First-principles data

GGA-PBEsol predicts that the Zn impurity on the (111) surface of Cu in Fm-3m, cubic (unreconstructed, with the A step (close-packed, with a square microfacet), on the vicinal (557) surface with terraces 12.4 Å wide, one Zn per 7.6 Å of step, with Zn as an adatom on the terrace, in an fcc hollow) (remark: not checked against measurements; on a coarse k-mesh) has a relative energy ΔE with respect to the preferred terrace adatom site of 0.01 eV.